Computed values

Task: estimate the PBE result for Mn2ReN3 in P63/mmc.
Answer: formation energy per atom -0.15 eV atom⁻¹

Q: What does r2SCAN give for orthorhombic hafnium rhodium silicide (HfRhSi) in Pnma, orthorhombic?
A: The formation energy per atom is -1.12 eV atom⁻¹.